DFT results

When a substitutional Au impurity at the Sn site (Au<sub>Sn</sub>) in Ni<sub>3</sub>Sn in P6<sub>3</sub>/mmc (1 out of 6) is calculated with DFT (LDA) (remark: doubtful: it includes the strain energy of another functional's geometry), the substitution energy is 1.34 eV.

We ran DFT-PBEsol on a substitutional Ti impurity at the Y site (Ti<sub>Y</sub>) in Y<sub>2</sub>ScTe<sub>2</sub> in P4/mbm (1 out of 12) and found that its substitution energy is 1.51 eV.

When a substitutional Cu impurity at the Zn site (Cu<sub>Zn</sub>) in Sr<sub>2</sub>NiZn<sub>2</sub>P<sub>3</sub> in P6<sub>3</sub>/mmc (1 out of 12) is calculated with DFT-PBEsol, the substitution energy is 0.69 eV.

When a substitutional Zn impurity at the In site (Zn<sub>In</sub>) in Pd<sub>6</sub>InSb in P-6m2 (1 out of 6) is calculated with PET-OMAD-S (machine-learned potential), the substitution energy is 0.43 eV.

When a substitutional I impurity at the S site (I<sub>S</sub>) (3-fold site) in Ag<sub>2</sub>Cr<sub>2</sub>SiS<sub>6</sub> in C2/m (1 out of 18) is calculated with DFT-PBEsol (remark: not the ground state), the substitution energy is 0.43 eV.

We ran DFT-PBEsol on a substitutional Sb impurity at the Te site (Sb<sub>Te</sub>) (site 2 of 2) in Ge<sub>6</sub>SSe<sub>3</sub>Te<sub>2</sub> in P1 (1 out of 8) and found that its substitution energy is 0.74 eV.

When Fe substituting for Ru in Ru3Ir in P63/mmc (1 in 18) is calculated with DFT (r2SCAN), the substitution energy is 0.24 eV.

We ran vdW-DF2 on Ba substituting for La in La2CuO4 in Cmce (1 in 8) (remark: doubtful: it includes the strain energy of another functional's geometry) and found that its substitution energy is 2.50 eV.

We ran DFT (r2SCAN) on In substituting for Ti in LiNbO3-type MgTiO3 in R3c (1 in 8) and found that its substitution energy is 7.26 eV.

We ran DFT-PBEsol on a substitutional Hg impurity at the In site (Hg<sub>In</sub>) (5-fold site) in Sr<sub>3</sub>In<sub>7</sub>Ga<sub>4</sub> in P-1 (1 out of 14) and found that its substitution energy is -0.19 eV.

We ran WC on Pt substituting for Ti (site 3 of 4) in TiVO3 in P1 (1 in 8) (remark: not the ground state; doubtful: it includes the strain energy of another functional's geometry) and found that its substitution energy is 6.85 eV.

When a substitutional Zn impurity at the Cu site (Zn<sub>Cu</sub>) in NiCuAl<sub>2</sub> in Fm-3m (1 out of 8) is calculated with DFT-PBEsol, the substitution energy is 0.89 eV.

When a substitutional Ga impurity at the Al site (Ga<sub>Al</sub>) (site 1 of 2) in Al<sub>4</sub>Hf<sub>2</sub>ZrC<sub>6</sub> in R-3m (1 out of 16) is calculated with hybrid DFT (HSE06), the substitution energy is 1.09 eV.

We ran hybrid DFT (HSE06) on a substitutional Cu impurity at the Ga site (Cu<sub>Ga</sub>) (4-fold site) in Ca<sub>2</sub>ZnGa<sub>3</sub>Al<sub>4</sub> in P-4m2 (1 out of 12) and found that its substitution energy is -0.08 eV.

When a substitutional Pt impurity at the Cd site (Pt<sub>Cd</sub>) in cubic CdSe in F-43m (1 out of 16) is calculated with r2SCAN+D3(BJ)-ATM (remark: doubtful: it includes the strain energy of another functional's geometry), the substitution energy is 3.12 eV.

When S substituting for O (5-fold site) in Sr3V2O8 in R-3m (1 in 32) is calculated with hybrid DFT (HSE06), the substitution energy is 2.99 eV.

When W substituting for Ti (site 3 of 3) in Ti3PtSi4 in Pm (1 in 12) is calculated with hybrid DFT (HSE06) (remark: doubtful: it includes the strain energy of another functional's geometry), the substitution energy is 1.66 eV.

We ran AM05 on a substitutional Rh impurity at the Cu site (Rh<sub>Cu</sub>) in Cu<sub>2</sub>Al<sub>3</sub> in P-3m1 (1 out of 18) (remark: doubtful: it includes the strain energy of another functional's geometry) and found that its substitution energy is -2.53 eV.

When a substitutional Ga impurity at the Ge site (Ga<sub>Ge</sub>) in tetragonal spinel GeCu<sub>2</sub>O<sub>4</sub> (1 out of 4) is calculated with DFT-PBEsol (remark: doubtful: it relaxed to a cell whose proportions differ from the given one's by over 8%), the substitution energy is 0.26 eV.

When Ge substituting for Ga in LaRu2Ga3 in P6/mmm (1 in 18) is calculated with vdW-DF-cx (remark: doubtful: it includes the strain energy of another functional's geometry), the substitution energy is 0.12 eV.

When a substitutional Sn impurity at the As site (Sn<sub>As</sub>) in ordered Sc<sub>5</sub>Sb<sub>1.5</sub>As<sub>1.5</sub> in P-62m (1 out of 6) is calculated with DFT (r2SCAN), the substitution energy is 1.09 eV.

We ran hybrid DFT (HSE06) on a substitutional In impurity at the Pd site (In<sub>Pd</sub>) in PdCo<sub>3</sub>SiGe<sub>3</sub> in Cm (1 out of 4) and found that its substitution energy is 2.09 eV.

We ran HSE06+D3(BJ) on a substitutional P impurity at the Sb site (P<sub>Sb</sub>) (3-fold site) in Sb<sub>2</sub>AsSe<sub>2</sub> in C2/m (1 out of 12) (remark: doubtful: it includes the strain energy of another functional's geometry) and found that its substitution energy is 0.54 eV.

We ran SevenNet-0 (machine-learned potential) on Ag substituting for Ir (14-fold site) in Sc2Ir5P2 in P4/mmm (1 in 20) and found that its substitution energy is 0.08 eV.

When a substitutional Ta impurity at the Hf site (Ta<sub>Hf</sub>) in HfZrAsP in P-3m1 (1 out of 8) is calculated with optB88-vdW (remark: doubtful: it includes the strain energy of another functional's geometry), the substitution energy is 1.42 eV.

When Sb substituting for Pt (next to 2 Cu and 10 Pt) in Pt7Cu in Fm-3m (1 in 28) is calculated with DFT-PBEsol (remark: doubtful), the substitution energy is -0.51 eV.

When a substitutional S impurity at the Se site (S<sub>Se</sub>) in Zr<sub>2</sub>Se in P6<sub>3</sub>/mmc (1 out of 8) is calculated with DFT (LDA) (remark: doubtful: it includes the strain energy of another functional's geometry), the substitution energy is -0.76 eV.

We ran WC on a substitutional I impurity at the Se site (I<sub>Se</sub>) in Hg<sub>4</sub>SSe<sub>2</sub>Te in Pmm2 (1 out of 8) (remark: doubtful: it includes the strain energy of another functional's geometry) and found that its substitution energy is 0.09 eV.

When a substitutional Ir impurity at the Ge site (Ir<sub>Ge</sub>) (10-fold site) in Nb<sub>5</sub>Ge<sub>3</sub> in Fmmm (1 out of 12) is calculated with r2SCAN+SOC (remark: doubtful: it includes the strain energy of another functional's geometry), the substitution energy is 0.62 eV.

When Zr substituting for Ta (12-fold site) in Ta3B2 in P4/mbm (1 in 24) is calculated with DFT-PBEsol, the substitution energy is 0.95 eV.

When P substituting for C (next to 5 Hf and 1 Zr) in Hf3ZrC2N2 in P4mm (1 in 8) is calculated with MACE-MPA-0 (machine-learned potential), the substitution energy is 1.12 eV.

We ran MS1 on a substitutional Sb impurity at the Te site (Sb<sub>Te</sub>) (site 2 of 2) in Pt<sub>2</sub>S<sub>2</sub>SeTe in P3m1 (1 out of 6) (remark: doubtful: it includes the strain energy of another functional's geometry) and found that its substitution energy is 0.16 eV.